Calculated properties

crystal; symmetry; system; functional; remark; lowest principal value of the elastic dipole difference, saddle point minus orientation-averaged ground state (positive = expansive) [eV]; intermediate principal value of the saddle-point elastic dipole tensor relative to the orientation-averaged ground state (positive = expansive) [eV]; largest principal value of the saddle-point elastic dipole tensor relative to the orientationally averaged ground-state dipole tensor (positive for lattice expansion) [eV]
C-type Y2O3; -; diffusion of interstitial palladium, path: the lowest for long-range travel, charge 0; PBEsol; "a rival form or path lies close; not checked against measurements"; -4.2; -2.4; -2.0
Cu2O; Pn-3m; S migration by the interstitial mechanism, path: the lowest for long-range travel, charge 0; r²SCAN; "a rival form or path lies close; the supercell may bias an open shell's anisotropy; an unconfirmed saddle; depends on the cell's size; not checked against measurements"; -11.7; -11.6; -6.0